* Sn2Se3 in R-3m, freestanding sheet, number of layers: 1: DFT (r2SCAN) density of states within about 0.2 eV of the Fermi level 0.339 states/eV per atom